Calculated properties

Compound, Case, Functional, Remark, Core-level Ta 4f7/2 binding-energy shift (relative to the substrate's own line) [eV]
"bare θ-TaN(0001), ending in Ta", "surface Ta atom (bonded to H and 3 N; level with the adsorbate-free surface's top heavy atom) beside reacted MeOH (split into CH3O (on Ta) and H (on Ta)), 1.12 nm⁻² coverage", RPBE ΔSCF on r2SCAN+rVV10 geometries, "its lab check passed, but had no case like this; the surface is metastable, as it has a lower form; other products may be lower", -0.84